crystal	symmetry	system	method	remark	result
In5GaP4Sb2	Cm	Al substituting for In (site 2 of 5), 1 in 15	DFT (r2SCAN)	-	calculated electronic gap between occupied and empty levels 0.150 eV
potassium plumbite (K2PbO2)	P-1	F dopant on an O site (site 1 of 4), 1 in 16	DD-r²SCANH	-	calculated electronic gap between occupied and empty levels 2.274 eV; total spin magnetic moment of the cell 1 Bohr magnetons
InGa6As4Sb3	P1	neutral vacancy on the Sb sublattice (site 1 of 3), 28-atom cell	hybrid DFT (HSE06)	-	calculated electronic gap between occupied and empty levels 0.000 eV
Hf4O	R-3	neutral H interstitial, 30-atom cell	hybrid DFT (HSE06)	-	calculated electronic gap between occupied and empty levels 0.000 eV
ordered Ga0.625Al0.375P0.625As0.375	P1	neutral vacancy on the Ga sublattice (site 1 of 5), 32-atom cell	DD-r²SCANH	doubtful: a missing or small moment may come from starting with too little spin, or none	calculated electronic gap between occupied and empty levels 0.000 eV; total spin magnetic moment of the cell 0.000 Bohr magnetons; highest spin magnetic moment among all atomic sites 0.000 Bohr magnetons
Cs5CuBi2	R-3m	neutral Bi vacancy, 32-atom cell	DSH	-	calculated electronic gap between occupied and empty levels 0.615 eV; total spin magnetic moment of the cell 1 Bohr magnetons; highest spin magnetic moment among all atomic sites 0.064 Bohr magnetons
GST124 (GeSb2Te4)	R3m	Ti dopant on a Ge site, 1 in 7	TASK	-	calculated electronic gap between occupied and empty levels 0.196 eV
zinc-blende GaAs	F-43m	Te substituting for Ga, 1 in 27	DFT (LDA)	-	calculated electronic gap between occupied and empty levels 0.000 eV
α-gallium(III) oxide	-	Au dopant on a Ga site, 1 in 16	DFT (r2SCAN)	-	calculated electronic gap between occupied and empty levels 1.219 eV
Si	Ia-3	Bi substituting for Si, 6.25% Bi	DFT (PBEsol)	-	calculated electronic gap between occupied and empty levels 0.000 eV
Mo2VReTe8	Imm2	neutral Te vacancy (site 2 of 4), 24-atom cell	r²SCAN+rVV10	doubtful: the moment doesn't fit the electron count, so bands are partly filled on this k-mesh	calculated electronic gap between occupied and empty levels 0.000 eV
Ge4Sb4S5Te5	P1	Se substituting for S (site 4 of 5), 1 in 10	DFT (PBEsol)	-	calculated electronic gap between occupied and empty levels 0.000 eV